Calculated properties

tetragonal Pt15HfMg4 (#123) was studied in r²SCAN, where its Fermi-level density of states equals 0.81 per eV per atom. Within r²SCAN, Y2Fe2Ga2C (C2/m) is found to have a Fermi-level density of states of 0.56 per eV per atom. Within r²SCAN, monoclinic Zn2Cu4Sc3 (#12) is found to have a Fermi-level density of states of 0.63 per eV per atom. orthorhombic Sr5Ge4 (#62) was studied in r²SCAN, where its Fermi-level density of states equals 0.51 per eV per atom.